When Mo2Si10W3 (No. 69) (uniaxial strain ε = +4.5% along [100]) is calculated with DFT (PBEsol), the volume per atom is 13.8 Å³ per atom.
We ran rigid-ion Morse (force field) on BaO6SrZr2 (No. 123) ((001) plane strained biaxially by +3.6%) and found that its elastic strain energy is 44.18 meV atom⁻¹ and its average of the two in-plane principal stresses (tension taken as positive) is 12.24 GPa.